According to PET-MAD-S 1.6 (machine-learned potential), Bi1 In5 [R32] (remark: without LO-TO splitting) has a highest phonon wavenumber at q = 0 (without LO–TO splitting) of 100 cm⁻¹.